Na3Sr3Sb2Bi (P-62m) by r²SCAN → volume 32.4 Å³/atom